Calculated properties

We ran r2SCAN+rVV10 on NiSi2Se5F [P-1] (remark: the magnetic order is undecided) and found that its magnetic moment per atom is 0.11 Bohr magnetons per atom.

We ran r2SCAN+U+rVV10 on Mn₃Si₆O₁₆ [P1̄, no. 2] and found that its magnetic moment per atom is 0.00 Bohr magnetons per atom.

When Hf2MnZn3 [R-3m] is calculated with DFT (r2SCAN), the magnetic moment per atom is 0.13 Bohr magnetons per atom.

When CoSn2O6 [P42/mnm] is calculated with r2SCAN+U+rVV10, the magnetic moment per atom is 0.00 Bohr magnetons per atom.

When Y₂Cr₂S₅ [P2/c, no. 13] is calculated with r2SCAN+rVV10, the magnetic moment per atom is 0.00 Bohr magnetons per atom.

When Na₆MgSi₈ [Pa3̄, no. 205] is calculated with DFT (r2SCAN), the magnetic moment per atom is 0.00 Bohr magnetons per atom.

We ran DFT (r2SCAN) on LiTaIrAl [F4̄3m, no. 216] and found that its magnetic moment per atom is 0.00 Bohr magnetons per atom.

We ran r2SCAN+rVV10 on NiBSb₂ [P2₁/c, no. 14] and found that its magnetic moment per atom is 0.00 Bohr magnetons per atom.

We ran DFT (r2SCAN) on La₅YGe₄ [P312, no. 149] (remark: the magnetic order is undecided) and found that its magnetic moment per atom is 0.15 Bohr magnetons per atom.

We ran r2SCAN+rVV10 on CuHg3AlO5 [P1] and found that its magnetic moment per atom is 0.00 Bohr magnetons per atom.

We ran DFT (r2SCAN) on SrGa₂GeN₄ [P2₁, no. 4] and found that its magnetic moment per atom is 0.00 Bohr magnetons per atom.

We ran r2SCAN+rVV10 on Mg5Se3 [P3] and found that its magnetic moment per atom is 0.00 Bohr magnetons per atom.

We ran r2SCAN+U on ZnFeVO₅ [C2/c, no. 15] and found that its magnetic moment per atom is 0.00 Bohr magnetons per atom.

When InAlB₂O₆ [C2/c, no. 15] is calculated with DFT (r2SCAN), the magnetic moment per atom is 0.00 Bohr magnetons per atom.

We ran DFT (r2SCAN) on Na₂Ni₃Mn₂Sn₂O₁₀ [P1̄, no. 2] and found that its magnetic moment per atom is 0.00 Bohr magnetons per atom.

When Au₂SnO₄ [P2₁, no. 4] is calculated with r2SCAN+rVV10, the magnetic moment per atom is 0.00 Bohr magnetons per atom.

When beryllium phosphide [P4̄2₁m, no. 113] is calculated with SCAN, the magnetic moment per atom is 0.00 Bohr magnetons per atom.

We ran r2SCAN+rVV10 on KNa₃Cd₂Bi₂O [Immm, no. 71] and found that its magnetic moment per atom is 0.00 Bohr magnetons per atom.

We ran r2SCAN+rVV10 on ZnMn₂SiS₅ [C222₁, no. 20] and found that its magnetic moment per atom is 0.00 Bohr magnetons per atom.

We ran DFT (r2SCAN) on NbRuS₄ [C2/m, no. 12] and found that its magnetic moment per atom is 0.00 Bohr magnetons per atom.

When SrTiInSi₂ [P2₁/m, no. 11] is calculated with DFT (r2SCAN), the magnetic moment per atom is 0.00 Bohr magnetons per atom.

When cubic Th3P4-type titanium(IV) nitride is calculated with DFT (r2SCAN), the magnetic moment per atom is 0.00 Bohr magnetons per atom.

When Cs₂LiYF₆ [Fm3̄m, no. 225] is calculated with DFT (r2SCAN), the magnetic moment per atom is 0.00 Bohr magnetons per atom.

When CaIn2Sb2 [R-3m] is calculated with r2SCAN+rVV10, the magnetic moment per atom is 0.00 Bohr magnetons per atom.